DFT results

WS8Cl6 in P-1
functional: HSE06
theoretical minimum direct energy gap: 1.15 eV
theoretical electronic band gap Eg with SOC included: 1.06 eV
theoretical spin-orbit-corrected direct band-gap energy: 1.06 eV

K3Sc2InO6 in C2/m
functional: HSE06
theoretical minimum direct energy gap: 5.29 eV
theoretical electronic band gap Eg with SOC included: 5.17 eV

CuAuI2 in Pm
functional: HSE06
theoretical minimum direct energy gap: 1.09 eV
theoretical electronic band gap Eg with SOC included: 1.00 eV
theoretical spin-orbit-corrected direct band-gap energy: 1.00 eV

C16H10Cl4O6Zn in P-1
functional: HSE06
theoretical minimum direct energy gap: 4.28 eV
theoretical electronic band gap Eg with SOC included: 4.28 eV

Li3Y3MnS8 in R-3m
functional: HSE06
theoretical minimum direct energy gap: 1.44 eV

Tl4OBr2 in P2_1/m
functional: r2SCAN+rVV10
theoretical minimum direct energy gap: 2.47 eV
theoretical electronic band gap Eg with SOC included: 2.13 eV

SrPdVO5 in P-1
functional: HSE06
theoretical minimum direct energy gap: 1.86 eV

Sr5Ru2N6 in C2/c
functional: HSE06
theoretical minimum direct energy gap: 0.49 eV
theoretical electronic band gap Eg with SOC included: 0.34 eV
theoretical spin-orbit-corrected direct band-gap energy: 0.46 eV

Sr6PbO8 in Fm-3m
functional: r²SCAN
theoretical minimum direct energy gap: 2.19 eV
theoretical electronic band gap Eg with SOC included: 2.11 eV

Tl2CaUSe4 in P2/m
functional: HSE06
theoretical minimum direct energy gap: 2.08 eV

zircon-type LuPO4
functional: HSE06
theoretical minimum direct energy gap: 8.03 eV
theoretical electronic band gap Eg with SOC included: 8.03 eV
experimental value: band gap 8.27 eV (approximate value), band gap 8.27 eV (approximate)

C6H14N2O9 in C2/c
functional: HSE06
theoretical minimum direct energy gap: 5.33 eV
theoretical electronic band gap Eg with SOC included: 5.12 eV